{"compound": "CsSn2Br5", "space_group": "I4/mcm", "system": "(211) surface", "method": "r2SCAN+rVV10", "surface energy [J/m2]": 0.24}
{"compound": "BaN2Ti (010)", "space_group": "Pbca, orthorhombic", "method": "DFT-r2SCAN", "surface energy [J/m2]": 1.39}
{"compound": "GaHgInS2Se2 (011)", "space_group": "C2, monoclinic", "method": "DFT-r2SCAN", "surface energy [J/m2]": 0.42}
{"compound": "Ga2Se5", "space_group": "C2/m", "system": "(10-1) surface", "method": "r2SCAN+rVV10", "surface energy [J/m2]": 0.17}
{"compound": "Al3Co4Zn (321)", "space_group": "Im-3m, cubic", "system": "nonmagnetic calculation", "method": "DFT-r2SCAN", "surface energy [J/m2]": 2.80}
{"compound": "NiRh2Ti (100)", "space_group": "P4/mmm, tetragonal", "method": "DFT-r2SCAN", "surface energy [J/m2]": 2.56}
{"compound": "LiPtPb", "space_group": "F-43m", "system": "(210) surface", "method": "r2SCAN+rVV10", "surface energy [J/m2]": 0.98}
{"compound": "Br18Cs6InPb5 (011)", "space_group": "P-1, triclinic", "method": "r2SCAN+rVV10", "surface energy [J/m2]": 0.23}
{"compound": "NbMnCo2", "space_group": "P4/mmm", "system": "(110) surface", "method": "DFT-r2SCAN", "surface energy [J/m2]": 2.48}
{"compound": "ordered BiSbTe0.5Se2.5 (001)", "space_group": "P2/m, monoclinic", "method": "r2SCAN+rVV10", "surface energy [J/m2]": 0.15}
{"compound": "AsCu11 (001)", "space_group": "P4/mmm, tetragonal", "method": "DFT-r2SCAN", "surface energy [J/m2]": 1.00}
{"compound": "NiAs-type BeTe (10-10)", "space_group": "P6_3/mmc, hexagonal", "method": "r2SCAN+rVV10", "remark": "perhaps lowered by a distortion", "surface energy [J/m2]": 0.30}
{"compound": "Pt2Ra (10-12)", "space_group": "P6/mmm, hexagonal", "method": "r2SCAN+rVV10", "surface energy [J/m2]": 1.20}
{"compound": "Li2MgSe4Sn (213)", "space_group": "I-4, tetragonal", "method": "r2SCAN+rVV10", "surface energy [J/m2]": 0.64}
{"compound": "LiN2Ta (10-14)", "space_group": "R-3m, rhombohedral", "method": "DFT-r2SCAN", "surface energy [J/m2]": 1.05}
{"compound": "2H-AlAuO2 (21-30)", "method": "DFT-r2SCAN", "surface energy [J/m2]": 1.32}